First-principles data

Q: What does r2SCAN give for Cs2LiAg3F6 [C2]?
A: The mean electron effective mass is 0.53 electron masses.

Q: What does PET-OMAD-S+D3(BJ) (machine-learned potential) give for orthorhombic YLuO3 [Pnma] (biaxially strained by +4.5% in the (001) plane)?
A: The volume is 13.6 Å³ per atom.